Computed values

isolated slab with 6 metal-atom layers built from bulk P21/c Hf$_{0.5}$Zr$_{0.5}$O$_{2}$ in the (010) orientation, Hf and Zr ordered in alternating planes, 2 × (O → 2 F) per face per 27 Å² surface cell by PBEsol on r²SCAN+rVV10 geometries (remark: not checked against measurements) -> surface energy (mean of both faces, relative to the crystal and free HF and H2O at 0 K) -1.0 J/m², energy relative to the bulk monoclinic (P21/c) phase and free HF and H2O at 0 K -280.3 meV per cation, energy change from the bare film (per O replaced by 2 F, taking up HF and giving off H2O, negative if favorable) -1.998 eV, magnitude of the difference between its faces' vacuum levels 0.02 eV
free-standing (112) slab of tetragonal (P42/nmc) ZrO$_{2}$ with 10 cation layers, bare slab, Miller indices for a 3.6 × 3.6 × 5.2 Å cell by one-shot HSE06 on r²SCAN+rVV10 orbitals and geometries (remark: not checked against measurements) -> surface energy (mean of both faces) 1.5 J/m², energy relative to the bulk monoclinic (P21/c) phase 450.8 meV per cation, energy of the crystal that it was cut from relative to the bulk monoclinic (P21/c) phase 96.6 meV per cation
platinum monosilicide (Pnma), (111)-oriented surface, outer planes as cut: Si/Pt/Pt/Si at depths of 0.0/0.8/1.1/1.9 Å, axes: 5.7 × 3.6 × 6.0 Å by optB88-vdW//rev-vdW-DF2 (remark: not checked against measurements; the surface reconstructs far from this termination) -> surface energy 1.4 J/m²
zirconium trialuminide (I4/mmm), (103)-oriented surface, outer planes as cut: Al/Zr/Al/Zr at depths of 0.0/0.4/0.8/1.3 Å, axes: 4.0 × 4.0 × 17.3 Å by r²SCAN+rVV10//rev-vdW-DF2 (remark: not checked against measurements) -> surface energy (at mid-range chemical potentials) 2.4 J/m²
isolated slab with 7 metal-atom layers built from bulk non-polar Pbcn HfO$_{2}$ in the (101) orientation, bare slab, Miller indices for a 4.9 × 5.7 × 5.2 Å cell by r²SCAN+rVV10 (remark: not checked against measurements) -> surface energy (mean of both faces) 2.0 J/m², energy relative to the bulk monoclinic (P21/c) phase 835.2 meV per cation, energy of the crystal that it was cut from relative to the bulk monoclinic (P21/c) phase 120.4 meV per cation, magnitude of the difference between its faces' vacuum levels 0.31 eV
Rh$_{2}$Si (Pnma), (101)-oriented surface, outer planes as cut: Rh/Rh/Rh/Si at depths of 0.0/0.2/0.4/0.7 Å, number 1 by rising energy of 2 such terminations, which differ deeper down, axes: 5.5 × 3.9 × 7.4 Å by RPBE//rev-vdW-DF2 (remark: not checked against measurements) -> surface energy (at mid-range chemical potentials) 2.1 J/m²
substrate-free GeO$_{2}$ film (tetragonal rutile, P42/mnm) with (100) orientation and 4 layers of cations, bare surfaces by HSE06 on r²SCAN+rVV10 geometries (remark: not checked against measurements) -> surface energy (mean of both faces) 1.0 J/m², energy relative to the bulk rutile (P42/mnm) phase 409.3 meV per cation, magnitude of the difference between its faces' vacuum levels 0.00 eV
free-standing α-Al$_{2}$O$_{3}$(0001) slab (corundum, R$\bar{3}$c) with 8 cation layers, indexed using lattice constants 4.8 × 4.8 × 13.0 Å, double-sided O adsorption as peroxo species, +1 O per face per lateral cell of 20 Å² by r²SCAN on r²SCAN+rVV10 geometries (remark: not checked against measurements) -> surface energy (mean of both faces, relative to the crystal and free O2 at 0 K) 2.6 J/m², energy relative to the bulk α (corundum, R-3c) phase and free O2 at 0 K 394.4 meV per cation, energy change from the bare film (per O added as a peroxide, taking up O2, negative if favorable) 0.816 eV, magnitude of the difference between its faces' vacuum levels 0.00 eV
nickel disilicide, (335)-oriented surface, fluorite structure, unreconstructed, terrace ending in a whole Si-Ni-Si layer, vicinal to (111), lowest-energy edge termination in PBEsol at midway chemical potentials, whose least coordinated atom is Si with 5 neighbours, stoichiometric by RPBE on rescaled PBEsol geometries (remark: not checked against measurements) -> surface energy 1.1 J/m²
isolated slab of 6 cation layers cut parallel to the (001) plane of β-Ga$_{2}$O$_{3}$ (space group C2/m), indexed on a 12.2 × 3.0 × 5.8 Å cell, 2×1 cell, with 1 × (O replaced by 2 Cl) on each face per 37 Å² cell by PBEsol on r²SCAN+rVV10 geometries (remark: not checked against measurements) -> surface energy (mean of both faces, relative to the crystal and free HCl and H2O at 0 K) 0.6 J/m², energy relative to the bulk β (C2/m) phase and free HCl and H2O at 0 K 124.5 meV per cation, energy change from the bare film (per O replaced by 2 Cl, taking up HCl and giving off H2O, negative if favorable) -1.802 eV, magnitude of the difference between its faces' vacuum levels 0.00 eV
molybdenum (Im$\bar{3}$m), (312)-oriented surface, vicinal to (211), no surface reconstruction by r²SCAN+rVV10 on rescaled PBEsol geometries (remark: not checked against measurements) -> surface energy 3.6 J/m²; vs experimental value: Mo (Im-3m): mean surface energy = 1.96 J/m² (at melting point)
(0001)-cut slab of B4 (wurtzite, P63mc) ZnO with 2 cationic layers and vacuum on both sides, 2 each of F⁻ and H⁺ adsorbed on the positive and negative surfaces, respectively, per 2×2 cell of 36 Å² by r²SCAN+rVV10 (remark: not checked against measurements) -> surface energy (mean of both faces, relative to the crystal and free HF at 0 K) 0.4 J/m², energy relative to the bulk wurtzite (P63mc) phase and free HF at 0 K 234.7 meV per cation
ruthenium monoaluminide (Pm$\bar{3}$m), (320)-oriented surface, unreconstructed, vicinal to (110), second most stable step-edge termination (PBEsol, mid-range chemical potentials), lowest-coordinated atom 8-fold Ru, deficit of 0.5 Al atoms per period relative to bulk plus terraces by LDA on rescaled PBEsol geometries (remark: not checked against measurements) -> surface energy (chemical potentials midway between the pure elements' limits) 3.3 J/m²
Ni2Al3 (P-3m1), (11-20) surface, axes: 4.0 × 4.0 × 4.9 Å by r²SCAN+rVV10//rev-vdW-DF2 (remark: not checked against measurements) -> surface energy 2.1 J/m²
a free-standing (100) film of 8 cation layers cut from rock salt (Fm-3m) AlN, bare by r²SCAN+rVV10 (remark: not checked against measurements) -> surface energy (mean of both faces) 1.8 J/m², energy relative to the bulk wurtzite (P63mc) phase 518.9 meV per cation, energy of the crystal that it was cut from relative to the bulk wurtzite (P63mc) phase 289.1 meV per cation, magnitude of the difference between its faces' vacuum levels 0.00 eV
TiN (Fm-3m), (332) surface, unreconstructed, vicinal to N-ended (111), second lowest-energy edge termination in PBEsol at midway chemical potentials, whose least coordinated atom is N with 2 neighbours, with 0.33 more N atoms per period than the crystal and its terraces would have by RPBE on rescaled PBEsol geometries (remark: not checked against measurements; a single point with large forces left, so relaxing it would change the energy; may include a rearrangement that the flat terrace's cell can't make) -> surface energy (chemical potentials midway between the pure elements' limits) 3.6 J/m²